Simulation summary

an O vacancy near the interface of amorphous Al2O3 on amorphous InGaZnO4, 6.6 Å into the amorphous InGaZnO4 from interface 2 by r2SCAN (remark: one site in one model; one charge is only metastable; the glass itself may hold the carrier; includes a wider rearrangement of the stack; a lower structure may be missing; the same calculation in HSE06 missed its lab check) -> (+2/+1) charge transition level above the VBM of amorphous InGaZnO4 1.97 eV, (+2/0) charge transition level above the VBM of amorphous InGaZnO4 1.68 eV